Calculated properties

[binary-encounter-Bethe (BEB) theory on G0W0 levels//ωB97X-D3(BJ)] gaseous XeF3, name: xenon trifluoride (remark: not checked against measurements): total ionisation cross section σ_ion for 15 eV electrons = 0.228 Å², total ionisation cross section σ_ion for 20 eV electrons = 1.63 Å², total ionisation cross section σ_ion for 30 eV electrons = 4.16 Å², total ionisation cross section σ_ion for 50 eV electrons = 6.77 Å², total ionisation cross section σ_ion for 70 eV electrons = 7.77 Å², total ionisation cross section σ_ion for 100 eV electrons = 8.11 Å²
[binary-encounter-Bethe (BEB) theory on G0W0 levels//ωB97X-D3(BJ)] gaseous NH2, name: amino radical (remark: not checked against measurements): total ionisation cross section σ_ion for 15 eV electrons = 0.236 Å², total ionisation cross section σ_ion for 20 eV electrons = 0.776 Å², total ionisation cross section σ_ion for 30 eV electrons = 1.63 Å², total ionisation cross section σ_ion for 50 eV electrons = 2.43 Å², total ionisation cross section σ_ion for 70 eV electrons = 2.65 Å², total ionisation cross section σ_ion for 100 eV electrons = 2.64 Å²
[binary-encounter-Bethe (BEB) theory on G0W0 levels//ωB97X-D3(BJ)] gaseous HCl, name: hydrogen chloride (remark: not checked against measurements): total ionisation cross section σ_ion for 15 eV electrons = 0.411 Å², total ionisation cross section σ_ion for 20 eV electrons = 1.34 Å², total ionisation cross section σ_ion for 30 eV electrons = 2.65 Å², total ionisation cross section σ_ion for 50 eV electrons = 3.69 Å², total ionisation cross section σ_ion for 70 eV electrons = 3.86 Å², total ionisation cross section σ_ion for 100 eV electrons = 3.70 Å²